DFT results

r²SCAN predicts that Ti at the Σ9 symmetric tilt GB in bcc W with boundary plane (221) and tilt axis [11̄0] (1.11 solute atoms/nm²) (remark: this method missed its lab check) has a segregation energy from its most stable site in bulk W (negative if bound) (most stable site) of -0.17 eV.